DFT results

r²SCAN gives Ca2FeH6 in Fm-3m a calculated gap's slope with the logarithm of the volume of -1.00 eV, a gap's slope with pressure of 15.4 meV per GPa and a calculated least direct gap's slope with the logarithm of the volume of -1.01 eV. r²SCAN+U gives Bi2WO6 in Aea2, No. 41 a calculated gap's slope with the logarithm of the volume of 6.02 eV, a gap's slope with pressure of -85.8 meV per GPa and a calculated least direct gap's slope with the logarithm of the volume of 6.02 eV.